{"formula": "m-HfO2(-111), clean before modification, with 10.7 O nm⁻² converted to 2 F each", "case": "A = 1.31 nm² per surface cell", "xc": "HSE06//r²SCAN+rVV10", "remark": "a rebuilt layer, which a real surface needn't reach", "shift of the vacuum level from the unmodified surface (against the potential deep in the slab) [eV]": 2.21}
{"formula": "the gas-phase dissociation SnMe2 → SnMe + CH3", "xc": "B2GP-PLYP-D3(BJ)//ωB97X-D3(BJ)", "remark": "not checked against measurements", "bond dissociation energy at 0 K [eV]": 2.31}
{"formula": "amorphous In-Zn-O with In:Zn = 1:3", "case": "13 non-hydroxyl O atoms (those within 4 Å of the defect) at interstitial H (charge +1; as a hydroxyl; nearest metals Zn at 2.4 Å, Zn at 2.5 Å, Zn at 2.5 Å, Zn at 2.5 Å and In at 2.6 Å)", "xc": "r²SCAN", "remark": "not checked against measurements; a learned potential made the glass; without the cell's charged background, about 0.2 eV higher per unit of positive charge", "mean initial-state O 1s binding-energy shift (relative to the same atoms without the defect) [eV]": 0.07}
{"formula": "gas-phase dissociative ionization e⁻ + MoOCl(NEt2) → MoCl(NEt2) + O⁺ + 2 e⁻", "xc": "B2GP-PLYP-D3(BJ)//ωB97X-D3(BJ)", "remark": "not checked against measurements; a ground state's spin is unsure", "thermochemical threshold energy at 0 K [eV]": 20.40}
{"formula": "CH3CHCH2* on the Si-terminated hexagonal MoSi2(10-11) surface", "xc": "r²SCAN+rVV10//rev-vdW-DF2", "remark": "the same calculation in rev-vdW-DF2 missed its lab check", "adsorption energy (negative if bound) [eV]": -1.63, "formation energy (against CH4(g) and H2(g)) [eV]": 1.54}
{"formula": "amorphous Al2O3 surface bearing 7.2 OH groups per nm²", "case": "reaction [C5H7O2]* + Mo(C6H6)2 → [C5H7O2]Mo(C6H6)* + C6H6 at a full inhibitor layer of acetylacetone (enol) (bound by Hacac + OH* → C5H7O2* + H2O; 3.6 per nm²), slab cell with a surface area of 1.11 nm²", "xc": "optB88-vdW//r²SCAN+rVV10", "remark": "not checked against measurements; from a constrained structure, not a true saddle; one patch of a glass that a learned potential made; the slab has a lower form; the top may be a constrained point on the way into the layer; the true top may be higher", "activation barrier (from the adsorbed state) [eV]": 1.75}
{"formula": "surface-fluorinated rutile-type SnO2(110) with an areal F density of 9.3 nm⁻²", "case": "reaction Sn* + 4 F* + SiH4(g) → Sn vacancy + SnHF3(g) + SiH3F(g) at a top Sn atom (originally bonded to 5 O and 1 F), A = 1.29 nm² per surface cell", "xc": "RPBE//r²SCAN+rVV10", "remark": "r2SCAN+rVV10 missed its lab check on which materials etch; sensitive to the slab's thickness", "overall reaction energy per atom removed [eV]": 1.74}
{"formula": "amorphous SiO2 surface bearing 4.1 OH groups per nm²", "case": "reaction C3H9OSi* + H* → C3H10OSi at a full inhibitor layer of (diethylamino)trimethylsilane (bound by SiMe3(NEt2) + H* → SiC3H9* + C4H11N; 2.8 per nm²), slab cell with a surface area of 1.45 nm²", "xc": "HSE06-D3(BJ)//r²SCAN+rVV10", "remark": "r2SCAN+rVV10 missed its lab check on layers' densities and losses; a lower path may exist; an unconfirmed saddle; one patch of a glass that a learned potential made; the slab has a lower form", "activation barrier [eV]": 1.59}
{"formula": "the reaction TiF* + H* → Ti* + HF* on Si/Ti-terminated C54-TiSi2(131) (axes a < b < c)", "xc": "rev-vdW-DF2", "remark": "this method missed its lab check; only an estimate, as no saddle converged", "activation barrier from the separately adsorbed reactants [eV]": 1.96}
{"formula": "H-passivated Si(110) with a single H bonded to every outermost Si atom", "case": "reaction SnCl4 → SnCl3* + Cl* (opening one of the surface's Si-Si bonds), 1.25 nm² periodic slab, gas held at 10 Pa", "xc": "transition-state theory on HSE06-D3(BJ)//r²SCAN+rVV10", "remark": "r2SCAN+rVV10 missed its lab check on sticking probabilities; a lower path may exist; the product can fall back, so it assumes a further step that takes 1 s; with estimated vibrations", "log10 of the net rate per site in s⁻¹, ignoring competing reactions (150 °C)": -21.4, "log10 of the net rate per site in s⁻¹, ignoring competing reactions (250 °C)": -17.3, "log10 of the net rate per site in s⁻¹, ignoring competing reactions (350 °C)": -14.9, "log10 of the net rate per site in s⁻¹, ignoring competing reactions (450 °C)": -14.4}
{"formula": "gaseous La(SH)3⁻", "case": "doublet, anion of: tris(sulfanyl)lanthanum", "xc": "ωB97X-D3(BJ)", "shortest La-S distance (center to ligand) [Å]": 2.749, "longest La-S distance (center to ligand) [Å]": 2.760, "smallest S-La-S angle [degrees]": 110, "largest S-La-S angle [degrees]": 121}
{"formula": "indium tantalum sulfide InTaS2", "sg": "P-6m2", "case": "geometry optimized at the r²SCAN level", "xc": "LAK", "ballistic conductance per area (across the (0001) plane) [×10¹⁵ S/m²]": 0.204, "ballistic conductance per area (across the (10-10) plane) [×10¹⁵ S/m²]": 0.400, "ballistic conductance per area (across the (11-20) plane) [×10¹⁵ S/m²]": 0.397, "ballistic conductance per area (across the (10-11) plane) [×10¹⁵ S/m²]": 0.401}
{"formula": "isolated slab with 6 metal-atom layers built from bulk ferroelectric Pca21 Hf0.5Zr0.5O2 in the (010) orientation", "case": "polar c axis, alternating Hf and Zr planes, under -1.5% biaxial strain, clean surfaces", "xc": "r²SCAN+rVV10", "remark": "not checked against measurements", "mean bond length in cation layer 1 (counted from the surface, mean of both faces) [Å]": 2.081, "mean bond length in cation layer 2 (counted from the surface, mean of both faces) [Å]": 2.126, "mean bond length in cation layer 3 (counted from the surface, mean of both faces) [Å]": 2.133}
{"formula": "GaN", "sg": "P63mc", "case": "wurtzite structure, in tension along [10-11], other stresses relaxed", "xc": "HSE06 on r²SCAN geometries", "remark": "on a coarse k-mesh that may miss the band edges", "band gap (at r2SCAN's highest stress) [eV]": 1.61}
{"formula": "Σ3 (112)[1-10] symmetric tilt grain boundary in bcc Fe", "xc": "r²SCAN", "remark": "not checked against measurements", "work of cleaving the perfect crystal on the boundary's planes [J/m²]": 5.14}
{"formula": "Ru(chd)(CO)2 adsorbed on Al-terminated RuAl(100)", "case": "chd: 1,3-cyclohexadiene", "xc": "rev-vdW-DF2", "remark": "this method missed its lab check", "formation energy (against Ru(s), CH4(g), H2O(g) and H2(g)) [eV]": 7.56}